DFT results

HSE06 (relaxed in HSE06) + transition-state theory with r2SCAN prefactors run on interstitial hydrogen in amorphous indium gallium zinc oxide (In:Ga:Zn = 1:3:2), 168-atom model no. 8 (remark: a learned potential made the glass; the activation energy is too high, to judge by measurements) finished: common logarithm of the defect's effective diffusion coefficient in cm² s⁻¹, 100 °C, EF = EC, trapping at charge -1 included = -17.7, common logarithm of the defect's effective diffusion coefficient in cm² s⁻¹, 200 °C, EF = EC, trapping at charge -1 included = -14.3, common logarithm of the defect's effective diffusion coefficient in cm² s⁻¹, 300 °C, EF = EC, trapping at charge -1 included = -12.0, common logarithm of the defect's effective diffusion coefficient in cm² s⁻¹, 400 °C, EF = EC, trapping at charge -1 included = -10.5
rev-vdW-DF2 run on bare (111)-oriented copper surface, ordered monolayer of the carboxylic acid C7H6O2 (R-COOH → RCOO* + ½ H2, R = phenyl) (remark: not checked against measurements; a small difference, which magnifies errors) finished: differential reaction energy per molecule from 3.64 to 4.55 molecules/nm² (negative = favorable) = -1.5 eV, differential reaction energy per molecule from 4.55 to 5.21 molecules/nm² (negative = favorable) = 0.2 eV
scalar-relativistic CCSD(T) run on Ge–Nb pair (neutral atoms, isolated), lowest-energy electronic solution found, vs. two non-interacting atoms (remark: not checked against measurements) finished: potential energy of interaction with the atoms 1.5 Å apart = 15.81 eV, potential energy of interaction with the atoms 1.6 Å apart = 9.282 eV, potential energy of interaction with the atoms 1.8 Å apart = 1.758 eV, potential energy of interaction with the atoms 2 Å apart = -1.307 eV, potential energy of interaction with the atoms 2.2 Å apart = -2.235 eV
LAK run on NiNbAs (Pnma), relaxed using the r2SCAN functional, b the shortest axis and c the longest finished: ballistic conductance per unit area across the (001) plane = 0.157 ×10¹⁵ S/m², ballistic conductance per unit area across the (100) plane = 0.150 ×10¹⁵ S/m², ballistic conductance per unit area across the (010) plane = 0.149 ×10¹⁵ S/m², ballistic conductance per unit area across the (110) plane = 0.151 ×10¹⁵ S/m², ballistic conductance per unit area across the (101) plane = 0.160 ×10¹⁵ S/m², ballistic conductance per unit area across the (011) plane = 0.151 ×10¹⁵ S/m²
rev-vdW-DF2//r2SCAN+rVV10 run on clean Si(001)-2×1 at an in-plane strain of −3.0%, reaction Te (adatom) + Si (top layer) → Te (top layer) + Si (adatom) (an adatom's exchange into the top layer), A = 2.22 nm² per surface cell (remark: not checked against measurements) finished: reaction energy = 0.80 eV, ΔEr (product at best site found) = 0.24 eV
r2SCAN+rVV10 run on SiMe3F adsorbed on bare Ru(0001), coverage 0.99 per nm², reacted: split into SiC2H6F (on Ru) and CH3 (on Ru), 1 Si-C bond opened (remark: this method missed its lab check; other products may be lower) finished: energy of reactive adsorption from the gas phase, negative for exothermic adsorption = -1.03 eV
one-shot HSE06 on r2SCAN+rVV10 orbitals and geometries run on free-standing ZrO2 slab (parent phase: polar orthorhombic Pca21, orientation: (010), cation layers: 2), c as the polar axis, lateral cell dimensions optimized, areas of the unrelaxed slab, no adsorbates (remark: not checked against measurements) finished: E(parent bulk) − E(monoclinic P21/c bulk) = 62.4 meV per cation
RPBE//r2SCAN+rVV10 run on MgO(100) (clean surface), etch step Br2(g) → Br (on 1 Mg) + Br (on 1 O) (Br2 breaking its Br-Br bond), simulation cell of 1.41 nm² (remark: not checked against measurements; the product is barely a minimum) finished: reverse barrier = 0.04 eV
ωB97M-V/SMD//B3LYP-D4 run on aqueous oxidation of the Si-Si bond of SiH3-SiH3 (a cluster model of silicon) by H2O2, 3 additional explicit water molecules, 1 M etchant, stepwise oxidation (remark: this method missed its lab check) finished: overall free-energy barrier ΔG‡ (25 °C, largest climb from the reactants or any earlier minimum) = 137.9 kJ mol⁻¹, per-bond log10 TST rate (rate in s⁻¹) for 1 M etchant at T = 25 °C = -11.4, log_10 of the per-bond second-order Eyring rate constant (M⁻¹ s⁻¹) at 25 °C in the dilute limit = -11.4
DFT (LDA) run on Ge-substituted wurtzite Al0.75Sc0.25N (cation-site fraction 6.25%) with compensating cation vacancies (cation-site fraction 2.08%), zero pressure, one Al32Sc12Ge3N48 SQS, single-domain state (remark: not checked against measurements) finished: elastic stiffness C11 = 314 GPa, elastic stiffness C12 = 148 GPa, elastic stiffness C13 = 122 GPa, elastic stiffness C33 = 225 GPa, elastic stiffness C44 = 95 GPa
transition-state theory with Eckart tunneling on ωB97M-V//ωB97X-D3(BJ) run on gas-phase oxidative addition Ru(tmm)(CO)2 + CH3CH2I → Ru(C2H5)(tmm)I(CO)2, tmm: trimethylenemethane (remark: this method missed its lab check on rates; may be far slower at low pressure; backside and radical paths weren't searched) finished: decadic logarithm of the fraction of reactive collisions in the infinite-pressure limit at 100 °C = -14.7, decadic logarithm of the fraction of reactive collisions in the infinite-pressure limit at 200 °C = -12.9, decadic logarithm of the fraction of reactive collisions in the infinite-pressure limit at 300 °C = -11.7, decadic logarithm of the fraction of reactive collisions in the infinite-pressure limit at 400 °C = -10.8
hybrid DFT (HSE06) run on beta-Ga2O3 (C2/m), complex formed by a C-on-O substitution and a F-on-O substitution, ground-state configuration in each charge state (remark: not checked against measurements) finished: relaxation volume for q = +1, EF at the VBM = 7.6 Å^3, relaxation volume in charge state +1 with the Fermi level at the conduction band minimum = 15.0 Å^3, slope of defect formation energy vs. (001) biaxial tensile strain, charge state +1, Fermi level at VBM = -278 meV/%, formation energy change per unit tensile strain under [100] uniaxial stress, q = +1, EF at the valence band maximum = -89 meV/%